## TiMoN2 (space group Pmm2, no. 25), -1% equibiaxial strain in (100)
PBE results
remark: doubtful
average DOS within approximately ±0.2 eV of the Fermi level: 0.073 states/eV per atom